Simulation summary

Formula & Space group & Case & Theory & Remark & Result \\
\hline
monoclinic HfZrCoSi$_2$ & C2/m & (010) slab, t$_{film}$ = 3.8 Å & DFT (PBEsol) & - & surface energy σ 2.6 J/m² \\
In3Ga4P7 & R3m & - & HSE06 hybrid DFT & - & calculated largest energy gap near the Fermi level 1.659 eV; calculated E$_{LUMO}$ − E$_{HOMO}$ 1.659 eV \\
layered perovskite Sr2RuO4 & I4/mmm & - & rVV10 & - & electronic DOS in a window of about ±0.4 eV centered on the Fermi energy 0.477 states/eV per atom \\
HgSnS & P21/m & - & DFT (PBEsol) & - & E$_f$ -0.3 eV/atom \\
cubic MgYNiCu & F$\bar{4}$3m & (110) slab, t$_{film}$ = 9.2 Å & HISS+SOC & doubtful: the k-mesh, or the interpolation on it, may be too coarse & electronic DOS in a window of about ±0.2 eV centered on the Fermi energy 0.542 states/eV per atom \\
tetragonal HgAl$_2$S$_4$ & I$\bar{4}$ & Hg$_\text{S}^{0}$, 35-atom supercell & r2SCAN meta-GGA & - & average outward displacement of the defect's nearest neighbors 0.146 angstrom; largest displacement magnitude among host-lattice atoms 0.343 angstrom \\
GaSF & - & V$_\text{S}^{0}$ in a sheet, 48-atom supercell & WC & - & calculated largest energy gap near the Fermi level 1.998 eV; calculated E$_{LUMO}$ − E$_{HOMO}$ 1.998 eV \\
tetragonal Co$_2$ZrGe$_2$ & I4/mmm & - & r2SCAN+rVV10 & - & average volume per atom 14 Å³ per atom \\
cubic BaMg$_3$ & Fm$\bar{3}$m & (110) slab, t$_{film}$ = 11.0 Å & HSE06 hybrid DFT & - & calculated E$_g$ 0.0 eV \\
Sc3Ru2PdIn3 & P-62m & (10-10) surface, 6.6 Å film & r2SCAN meta-GGA & - & electronic DOS in a window of about ±0.2 eV centered on the Fermi energy 0.734 states/eV per atom \\
cubic Cu$_3$ZnTe$_4$ & P$\bar{4}$3m & O$_\text{i}^{0}$, 32-atom supercell, elemental reference states & r2SCAN+D4 & doubtful & energy of formation -0.6 eV \\
Li2SrAsH & Cmcm & neutral Sr vacancy, 40-atom cell & PBEsol+D3(BJ) & doubtful & net spin magnetic moment per cell 0.001 μ_B \\
Sc4PtAu3 & Pmmm & - & r2SCAN meta-GGA & - & electronic DOS in a window of about ±0.4 eV centered on the Fermi energy 0.670 states/eV per atom \\
Zr2AuAl2 & P4/mbm & - & r2SCAN meta-GGA & - & electronic DOS in a window of about ±0.4 eV centered on the Fermi energy 0.383 states/eV per atom \\
monoclinic wolframite-type CuWO4 & P2/c & (010) surface, 5.5 Å film & HSEsol & not the ground state & maximum atom-resolved spin moment 0.777 μ_B \\
hexagonal La$_2$Cu$_3$Ga$_6$ & P$\bar{6}$2m & (10$\bar{1}$0) slab, t$_{film}$ = 19.7 Å & r2SCAN+SOC & - & calculated E$_g$ 0.0 eV \\